We ran r2SCAN with HSE06 band edges on the barium vacancy in BaAl₂O(BO₃)₂ (#155) (remark: further charges may be stable) and found that its zero-phonon transition energy for electron capture by the q = -1 defect is 3.95 eV, its lattice relaxation energy for electron capture by the -1 charge state is 1.21 eV, its average phonon energy for electron capture in charge state -1 is 99 meV, its classical barrier height E_b for radiationless electron capture at defect charge -1 is 1.55 eV, its vertical emission energy for radiative electron capture by the -1 state is 2.74 eV and its emission linewidth at room temperature for electron capture by the -1 charge state is 0.83 eV.